Computed values

DFT-PBEsol run on tetragonal Li₄PH [I4₁/a, tetragonal] finished: formation energy = -0.53 eV atom⁻¹
DFT-PBE run on cubic Sn₆Ga₆CrTb₄ [Im3̄m, cubic] finished: formation energy = -0.41 eV atom⁻¹
DFT-PBE run on TaVSe5 [C2/m] finished: formation energy = -0.33 eV atom⁻¹
SCAN run on trigonal Ga₃As₂Sb [P3m1, trigonal] finished: formation energy = -0.27 eV atom⁻¹
PET-MAD-S 1.6 (machine-learned potential) run on GeSi5N8 [I-4] finished: formation energy = -1.03 eV atom⁻¹
DFT-r2SCAN run on tetragonal NbTaS₅ [I4mm, tetragonal] (remark: doubtful: it includes the strain energy of another functional's geometry) finished: formation energy = -0.62 eV atom⁻¹
DFT-PBEsol run on hexagonal nickel(II) telluride (NiTe) [P6₃/mmc, hexagonal] finished: formation energy = -0.17 eV atom⁻¹; vs experiment: NiTe (NiAs type, P63/mmc): formation enthalpy = -8.52 kcal/mol (298 K)
DFT-PBE run on orthorhombic CoMn₄GeC₂ [Fmm2, orthorhombic] finished: formation energy = 0.12 eV atom⁻¹
DFT-r2SCAN run on SiGe3 [Cm] (remark: doubtful: it includes the strain energy of another functional's geometry) finished: formation energy = 0.01 eV atom⁻¹
DFT-PBE run on FeSi-type AlPt finished: formation energy = -1.07 eV atom⁻¹; vs experiment: formation enthalpy = -47.95 kcal/mol (298 K)
PET-OMat-S (machine-learned potential) run on In2NSb [R3m] finished: formation energy = 0.15 eV atom⁻¹
DFT-r2SCAN run on V6BC3 [Amm2] finished: formation energy = -0.57 eV atom⁻¹
DFT-PBEsol run on T-phase bismuth ferrite (remark: doubtful: it includes the strain energy of another functional's geometry) finished: formation energy = -1.24 eV atom⁻¹
MACE-MPA-0 (machine-learned potential) run on orthorhombic Sn₂PtFe₉ [Cmmm, orthorhombic] finished: formation energy = 0.06 eV atom⁻¹
DFT-PBE run on Ti2Pd2GeSi [Pmn21] finished: formation energy = -0.78 eV atom⁻¹
MACE-MPA-0 (machine-learned potential) run on BaSrHf2S6 [P-6m2] finished: formation energy = -1.73 eV atom⁻¹